{"formula": "Cr-Fe-Rh compound Cr5FeRh6", "sg": "Immm, no. 71", "xc": "r²SCAN", "per-atom electron population of the occupied Cr(3d) states": 4.9, "normalized first moment of the occupied Cr 3d projected density of states about E_F [eV]": -1.99, "per-atom electron population of the occupied Fe(3d) states": 6.5, "normalized first moment of the occupied Fe 3d projected density of states about E_F [eV]": -3.58, "per-atom electron population of the occupied Rh(4d) states": 8.3, "normalized first moment of the occupied Rh 4d projected density of states about E_F [eV]": -2.85}
{"formula": "Sc-Ru-Sn compound ScRu2Sn", "sg": "P4/mmm, no. 123", "xc": "r²SCAN", "per-atom electron population of the occupied Sc(3d) states": 1.7, "normalized first moment of the occupied Sc 3d projected density of states about E_F [eV]": -1.78, "per-atom electron population of the occupied Ru(4d) states": 7.6, "normalized first moment of the occupied Ru 4d projected density of states about E_F [eV]": -1.74, "per-atom electron population of the occupied Sn(5s) states": 1.2, "normalized first moment of the occupied Sn 5s projected density of states about E_F [eV]": -8.25}
{"formula": "C10H8BrNO2", "sg": "P-1, no. 2", "xc": "r2SCAN+rVV10", "per-atom electron population of the occupied N(2p) states": 3.5, "band center ε_2p − E_VBM of occupied N states [eV]": -6.43, "per-atom electron population of the occupied Br(4p) states": 5.1, "band center ε_4p − E_VBM of occupied Br states [eV]": -3.10}
{"formula": "TiAuGa", "sg": "F-43m", "xc": "r²SCAN", "per-atom electron population of the occupied Ga(4p) states": 2.7, "band center ε_4p − E_VBM of occupied Ga states [eV]": -2.38}
{"formula": "La-Ni-Ru compound La2Ni3Ru", "sg": "R-3m, no. 166", "xc": "r²SCAN", "per-atom electron population of the occupied La(5d) states": 2.5, "normalized first moment of the occupied La 5d projected density of states about E_F [eV]": -2.64, "per-atom electron population of the occupied La(4f) states": 0.3, "normalized first moment of the occupied La 4f projected density of states about E_F [eV]": -1.72, "per-atom electron population of the occupied Ni(3d) states": 8.8, "normalized first moment of the occupied Ni 3d projected density of states about E_F [eV]": -1.80}
{"formula": "Sc6Ge2PS3", "sg": "C2/m, no. 12", "xc": "r²SCAN", "per-atom electron population of the occupied P(3p) states": 4.1, "normalized first moment of the occupied P 3p projected density of states about E_F [eV]": -3.31, "per-atom electron population of the occupied S(3p) states": 4.8, "normalized first moment of the occupied S 3p projected density of states about E_F [eV]": -4.96}
{"formula": "YInTe2 (yttrium indium telluride)", "sg": "R-3m, no. 166", "xc": "r2SCAN+rVV10", "per-atom electron population of the occupied Te(5p) states": 4.5, "normalized first moment of the occupied Te 5p projected density of states about E_F [eV]": -3.55}
{"formula": "Fr2AgInBr6", "sg": "Fm-3m", "xc": "r2SCAN+rVV10", "per-atom electron population of the occupied Ag(4d) states": 9.9, "band center ε_4d − E_VBM of occupied Ag states [eV]": -2.38, "per-atom electron population of the occupied In(5s) states": 0.9, "band center ε_5s − E_VBM of occupied In states [eV]": -6.17, "per-atom electron population of the occupied In(5p) states": 1.5, "per-atom electron population of the occupied Br(4p) states": 5.5}
{"formula": "La-Ag-Ga compound LaAg7Ga5", "sg": "Imm2, no. 44", "xc": "r²SCAN", "per-atom electron population of the occupied Ga(4s) states": 1.2, "normalized first moment of the occupied Ga 4s projected density of states about E_F [eV]": -6.85, "per-atom electron population of the occupied Ga(4p) states": 2.4, "normalized first moment of the occupied Ga 4p projected density of states about E_F [eV]": -3.77}
{"formula": "SnTeO4", "sg": "Pnc2, no. 30", "xc": "r²SCAN", "per-atom electron population of the occupied Te(5p) states": 1.8, "band center ε_5p − E_VBM of occupied Te states [eV]": -5.33, "per-atom electron population of the occupied O(2p) states": 5.0, "band center ε_2p − E_VBM of occupied O states [eV]": -3.44}
{"formula": "LaAgZnGe2", "sg": "I-4m2", "xc": "r²SCAN", "per-atom electron population of the occupied La(5d) states": 2.2, "normalized first moment of the occupied La 5d projected density of states about E_F [eV]": -2.97, "per-atom electron population of the occupied La(4f) states": 0.2, "normalized first moment of the occupied La 4f projected density of states about E_F [eV]": -1.80, "per-atom electron population of the occupied Ag(4d) states": 9.7, "normalized first moment of the occupied Ag 4d projected density of states about E_F [eV]": -5.80}
{"formula": "CuCoS2 (copper cobalt sulfide)", "sg": "P21/m, no. 11", "xc": "r²SCAN", "per-atom electron population of the occupied Cu(3d) states": 9.7, "band center ε_3d − E_VBM of occupied Cu states [eV]": -2.37, "per-atom electron population of the occupied Co(3d) states": 7.6, "band center ε_3d − E_VBM of occupied Co states [eV]": -1.93, "per-atom electron population of the occupied S(3p) states": 4.6, "band center ε_3p − E_VBM of occupied S states [eV]": -4.10}
{"formula": "Ba3Ga3Si2 (barium gallium silicide)", "sg": "Cmcm, no. 63", "xc": "r²SCAN", "per-atom electron population of the occupied Si(3p) states": 3.4, "normalized first moment of the occupied Si 3p projected density of states about E_F [eV]": -2.50}
{"formula": "Rb2K2Hg2O (rubidium potassium mercury oxide)", "sg": "C2/m, no. 12", "xc": "r²SCAN", "per-atom electron population of the occupied Rb(4p) states": 5.9, "normalized first moment of the occupied Rb 4p projected density of states about E_F [eV]": -12.50, "per-atom electron population of the occupied K(3p) states": 5.9, "normalized first moment of the occupied K 3p projected density of states about E_F [eV]": -15.49, "per-atom electron population of the occupied Hg(5d) states": 10, "normalized first moment of the occupied Hg 5d projected density of states about E_F [eV]": -7.55}
{"formula": "NaTcBr5", "sg": "C2/c", "xc": "r2SCAN+rVV10", "per-atom electron population of the occupied Tc(4d) states": 5.3, "band center ε_4d − E_VBM of occupied Tc states [eV]": -2.94, "per-atom electron population of the occupied Br(4p) states": 5.3, "band center ε_4p − E_VBM of occupied Br states [eV]": -2.15}
{"formula": "Ag3BiO4", "sg": "P-43n", "xc": "r²SCAN", "per-atom electron population of the occupied O(2p) states": 5.0, "normalized first moment of the occupied O 2p projected density of states about E_F [eV]": -3.87}
{"formula": "MnPO3F·2H2O", "sg": "P-1", "xc": "r2SCAN+U+rVV10", "per-atom electron population of the occupied O(2p) states": 5.1, "band center ε_2p − E_VBM of occupied O states [eV]": -4.41, "per-atom electron population of the occupied F(2p) states": 5.5, "band center ε_2p − E_VBM of occupied F states [eV]": -6.36}
{"formula": "GaCrNbO6", "sg": "P42nm", "xc": "r2SCAN+U", "per-atom electron population of the occupied Nb(4d) states": 2.4, "band center ε_4d − E_VBM of occupied Nb states [eV]": -4.35, "per-atom electron population of the occupied O(2p) states": 4.9, "band center ε_2p − E_VBM of occupied O states [eV]": -3.07}
{"formula": "KPdSb2 (potassium palladium antimonide)", "sg": "R3m, no. 160", "xc": "r2SCAN+rVV10", "per-atom electron population of the occupied Sb(5p) states": 3.5, "normalized first moment of the occupied Sb 5p projected density of states about E_F [eV]": -2.88}
{"formula": "La5Rh2Ga", "sg": "I4/mcm", "xc": "r²SCAN", "per-atom electron population of the occupied La(5d) states": 2.1, "normalized first moment of the occupied La 5d projected density of states about E_F [eV]": -1.76, "per-atom electron population of the occupied La(4f) states": 0.2, "normalized first moment of the occupied La 4f projected density of states about E_F [eV]": -1.51, "per-atom electron population of the occupied Rh(4d) states": 8.3, "normalized first moment of the occupied Rh 4d projected density of states about E_F [eV]": -2.57}
{"formula": "Ti-Nb compound Ti5Nb", "sg": "Amm2, no. 38", "xc": "r²SCAN", "per-atom electron population of the occupied Ti(3d) states": 2.9, "normalized first moment of the occupied Ti 3d projected density of states about E_F [eV]": -1.17, "per-atom electron population of the occupied Nb(4d) states": 4.5, "normalized first moment of the occupied Nb 4d projected density of states about E_F [eV]": -1.62}
{"formula": "Ca3AgAu6Ge4 (calcium silver gold germanide)", "sg": "Imm2, no. 44", "xc": "r²SCAN", "per-atom electron population of the occupied Ag(4d) states": 9.8, "normalized first moment of the occupied Ag 4d projected density of states about E_F [eV]": -4.86, "per-atom electron population of the occupied Au(5d) states": 9.7, "normalized first moment of the occupied Au 5d projected density of states about E_F [eV]": -4.86, "per-atom electron population of the occupied Ge(4s) states": 1.6, "normalized first moment of the occupied Ge 4s projected density of states about E_F [eV]": -8.71}
{"formula": "Sc-Pt-In-Sn compound Sc3PtIn3Sn2", "sg": "P-62m, no. 189", "xc": "r²SCAN", "per-atom electron population of the occupied Sc(3d) states": 1.9, "normalized first moment of the occupied Sc 3d projected density of states about E_F [eV]": -2.01, "per-atom electron population of the occupied Pt(5d) states": 9.0, "normalized first moment of the occupied Pt 5d projected density of states about E_F [eV]": -4.17, "per-atom electron population of the occupied In(5s) states": 1.1, "normalized first moment of the occupied In 5s projected density of states about E_F [eV]": -6.75}
{"formula": "CoPt4Cu2", "sg": "Cmmm", "xc": "r²SCAN", "per-atom electron population of the occupied Co(3d) states": 7.6, "normalized first moment of the occupied Co 3d projected density of states about E_F [eV]": -2.77, "per-atom electron population of the occupied Pt(5d) states": 9.1, "normalized first moment of the occupied Pt 5d projected density of states about E_F [eV]": -3.25, "per-atom electron population of the occupied Cu(3d) states": 9.7, "normalized first moment of the occupied Cu 3d projected density of states about E_F [eV]": -2.47}
{"formula": "Sr2Cu2TeSeF2", "sg": "P4mm, no. 99", "xc": "r²SCAN", "per-atom electron population of the occupied Cu(3d) states": 9.9, "band center ε_3d − E_VBM of occupied Cu states [eV]": -2.20, "per-atom electron population of the occupied Te(5s) states": 1.8, "band center ε_5s − E_VBM of occupied Te states [eV]": -11.67, "per-atom electron population of the occupied Te(5p) states": 5.1, "band center ε_5p − E_VBM of occupied Te states [eV]": -3.12}
{"formula": "Ti2FeRu2Rh3B2", "sg": "Pbam, no. 55", "xc": "r²SCAN", "per-atom electron population of the occupied Ti(3d) states": 2.7, "normalized first moment of the occupied Ti 3d projected density of states about E_F [eV]": -2.48, "per-atom electron population of the occupied Fe(3d) states": 6.4, "normalized first moment of the occupied Fe 3d projected density of states about E_F [eV]": -3.87, "per-atom electron population of the occupied Ru(4d) states": 7.3, "normalized first moment of the occupied Ru 4d projected density of states about E_F [eV]": -2.96}
{"formula": "TiVCP", "sg": "P63mc, no. 186", "xc": "r²SCAN", "per-atom electron population of the occupied Ti(3d) states": 2.9, "normalized first moment of the occupied Ti 3d projected density of states about E_F [eV]": -2.96, "per-atom electron population of the occupied V(3d) states": 3.9, "normalized first moment of the occupied V 3d projected density of states about E_F [eV]": -2.82, "per-atom electron population of the occupied C(2p) states": 3.3, "normalized first moment of the occupied C 2p projected density of states about E_F [eV]": -3.91}
{"formula": "Mg2Ni3Al", "sg": "P63/mmc", "xc": "r²SCAN", "per-atom electron population of the occupied Ni(3d) states": 9.0, "normalized first moment of the occupied Ni 3d projected density of states about E_F [eV]": -1.82, "per-atom electron population of the occupied Al(3p) states": 2.8, "normalized first moment of the occupied Al 3p projected density of states about E_F [eV]": -3.64}
{"formula": "Ti-Ni-Ir compound TiNiIr", "sg": "P63/mmc, no. 194", "xc": "r²SCAN", "per-atom electron population of the occupied Ti(3d) states": 2.9, "normalized first moment of the occupied Ti 3d projected density of states about E_F [eV]": -2.76, "per-atom electron population of the occupied Ni(3d) states": 8.8, "normalized first moment of the occupied Ni 3d projected density of states about E_F [eV]": -2.26, "per-atom electron population of the occupied Ir(5d) states": 8.0, "normalized first moment of the occupied Ir 5d projected density of states about E_F [eV]": -3.48}
{"formula": "Bi2CdGeO6", "sg": "Pbcn, no. 60", "xc": "r²SCAN", "per-atom electron population of the occupied Bi(6s) states": 1.7, "band center ε_6s − E_VBM of occupied Bi states [eV]": -8.20, "per-atom electron population of the occupied Bi(6p) states": 1.4, "band center ε_6p − E_VBM of occupied Bi states [eV]": -3.45, "per-atom electron population of the occupied Cd(4d) states": 9.9, "band center ε_4d − E_VBM of occupied Cd states [eV]": -6.47}
{"formula": "Co(VO)2(PO4)2", "sg": "P21/c, no. 14", "xc": "r2SCAN+U", "per-atom electron population of the occupied O(2p) states": 5.0, "band center ε_2p − E_VBM of occupied O states [eV]": -4.14}
{"formula": "CuZnPdF6 (copper zinc palladium fluoride)", "sg": "C2/c, no. 15", "xc": "r2SCAN+U", "per-atom electron population of the occupied Cu(3d) states": 9.1, "band center ε_3d − E_VBM of occupied Cu states [eV]": -3.78, "per-atom electron population of the occupied Zn(3d) states": 10, "band center ε_3d − E_VBM of occupied Zn states [eV]": -4.32, "per-atom electron population of the occupied Pd(4d) states": 8.3, "band center ε_4d − E_VBM of occupied Pd states [eV]": -1.84}